Calculated properties

interstitial H near the a-Al₂O₃/a-InGa₃Zn₂O₈ interface, depth of 1.9 Å in amorphous Al₂O₃ from interface 1, 1 O neighbor(s) in charge state +1, 1 Ga neighbor(s) in charge state -1; TASK (remark: one site in one model; a metastable level in HSE06; the H stays a proton, with its electrons on the stack's own atoms; its depth differs with its charge; the same calculation in HSE06 missed its lab check); (0/-1) charge transition level above the VBM of amorphous InGa₃Zn₂O₈: 2.29 eV
monoclinic hafnium oxide, Mg substituting for Hf (Mg_Hf), at the chemical-potential limit giving the lowest formation energy, Δμ(Mg) = -4.85 eV, Δμ(Hf) = -9.21 eV (elemental references); r2SCAN with HSE06 band edges (remark: not checked against measurements); E_form at the VBM (q = 0): 3.41 eV; E_form at the VBM (q = -2): 5.66 eV; defect formation energy E^f for a mid-gap Fermi level: -0.02 eV
Ge (germanium), substitutional S (S_Ge), zero net charge; GGA-PBEsol (remark: rough, as its electronic state depends on the k-points; the host's gap nearly or wholly closes in this functional; the force constants are rough); longitudinal force constant Φ_L(S–Ge) for the 4 Ge atoms nearest to S: 1.8 eV/Å²
NH₂-functionalized α-cristobalite SiO₂(101) with 4.9 groups/nm², reaction N-H* + AlMe2(OiPr) → N-AlMe(OiPr)* + CH4 (first ligand exchange), slab model with a 1.63 nm² lateral cell; transition-state theory on rev-vdW-DF2//r2SCAN+rVV10 (remark: r2SCAN+rVV10 missed its lab check on barriers; the surface is metastable, as it has a lower form); log10[k(100 °C)/s⁻¹], starting from the adsorbed state: -4.6; log10[k(200 °C)/s⁻¹], starting from the adsorbed state: -1.1; log10[k(300 °C)/s⁻¹], starting from the adsorbed state: 1.2; log10[k(400 °C)/s⁻¹], starting from the adsorbed state: 2.8
a-Al₂O₃ (7.2 OH/nm²), reaction OH* + iPrOH → OiPr* + H2O (iPrOH = isopropanol), 1.11 nm² of surface per supercell; r2SCAN+rVV10 (remark: this method missed its lab check on barriers; one patch of a glass that a learned potential made; the slab has a lower form); E_a from the adsorbed state: 1.00 eV; TS energy relative to separated reactants: -0.24 eV
a 2-atom Rh cluster on Si(100)-(2×1), with one OH and one H on each dimer, and every OH on the same side of the row, lowest form found, including any reaction with the surface; rev-vdW-DF2 (remark: the same calculation in r2SCAN+rVV10 missed its lab check; may include a change of the surface itself; an atom lies within the surface; it reacts with the surface, and a lower structure may well be missing); energy gain per atom on clustering of isolated adatoms (positive if clustering is favourable): 0.19 eV
4H-SiC [P63mc], B on C's site next to N on C's site, 4H polytype, charge 0, on the C site with 4 Si at 1.89 Å and the C site with 4 Si at 1.88 to 1.90 Å, atom: N with 4 Si at 1.88 to 1.95 Å, part of the defect; PBEsol ΔSCF on r2SCAN geometries (remark: such values missed their lab check); N 1s core-level binding energy shift relative to substitutional N on the C site in charge state +1: -0.51 eV
O vacancy near the interface of HfO₂/SiO₂ on Si(001), 1.3 Å inside the a-SiO₂ layer, measured from interface 4 at the lower Si (001) face, site with 2 Si neighbours; HISS (remark: one site in one model; one charge is only metastable; the same calculation in HSE06 missed its lab check); (+2/0) charge transition level above the Si VBM: -0.25 eV; (+1/0) charge transition level above the Si VBM: -0.76 eV
InGaZnO₄ (amorphous, quench rate = 270 K/ps), O atom (bonded to 2 In and 1 Ga; 2.80 Å from the defect) at an O vacancy holding one H (charge +1; as H on metal; the missing O was bonded to 2 In and 1 Ga; nearest metals Ga at 1.9 Å, In at 2.1 Å, In at 2.5 Å, Ga at 3.5 Å and In at 3.5 Å); r²SCAN (remark: such values missed their lab check; a learned potential made the glass); ¹⁷O QCC (C_Q): 2.85 MHz; electric-field-gradient (EFG) asymmetry η: 0.72
near-interface Si dangling bond with three N back-bonds at Si₃N₄ on both polar faces of Al₀.₂₅Ga₀.₇₅N, 1.0 Å into the amorphous Si3N4 from interface 2, the N face, (000-1), of Al0.25Ga0.75N against Si3N4, total charge 0, reaction: Si• + H2 → Si-H + H; r²SCAN (remark: one path at one site in one model; the products have a lower arrangement; only H's modes are counted; not checked against measurements); vibrational zero-point term in the forward activation barrier for ¹H: -0.150 eV; zero-point energy contribution to the forward reaction barrier for deuterium: -0.106 eV; ZPE(transition state) − ZPE(final state) for hydrogen: -0.060 eV; ZPVE correction to the reverse reaction barrier with D: -0.042 eV; ΔE_ZPE (reaction, H): -0.091 eV; zero-point energy correction to the reaction energy, with deuterium: -0.064 eV
5-layer stack of BN in Ab Ca Ab Ca Ac stacking, stacking written from the bottom layer up, anion sites capitalized; HSE06 on r2SCAN+rVV10 geometries (remark: not checked against measurements); calculated bandgap: 5.65 eV
CH₂CHCHCH₂ on Rh(211); detailed balance with unit sticking on r2SCAN+rVV10//rev-vdW-DF2 (remark: the same calculation in rev-vdW-DF2 missed its lab check on binding energies; the slab's lower magnetic state isn't used); log10(k_des/s⁻¹) at 200 °C: -17.0; log10(k_des/s⁻¹) at 300 °C: -11.0; log10(k_des/s⁻¹) at 400 °C: -6.8
bare Mo(110), MoO2Cl2 adsorbed on a full inhibitor layer of hexafluoroacetylacetone (enol) (bound by Hhfac → C5HO2F6* + ½ H2; 2.6 per nm²), less one molecule per cell,, 1.54 nm² cell; r2SCAN+rVV10 (remark: not checked against measurements); non-dissociative adsorption energy (negative if bound): -3.99 eV
reaction WOF4(g) + 5 SiH4(g) → WSi2(s) + 2 SiF2(g) + SiO(g) + 10 H2(g); ωB97M(2) with measured sublimation enthalpies and rev-vdW-DF2's formation energy of the solid (remark: the same calculation in ωB97M-V missed its lab check); ΔH_298K for the reaction: -0.45 eV
RuAl (ruthenium aluminide) [Pm3̄m], Al_Ru-V_Ru pair; r²SCAN (remark: not checked against measurements; uses lower magnetic states in which it wasn't relaxed); activation volume for migration: 3.1 Å^3; Vineyard attempt frequency: 2.4 THz; absolute value of the saddle-point imaginary phonon frequency: 3.3 THz
wurtzite AlN with In on 33.3% of the cation sites, (0001) film at -1% biaxial strain, one quasi-random Al32In16N48 cell; r2SCAN+rVV10 (remark: this method missed its lab check); thickness coupling coefficient kt²: 3.9 %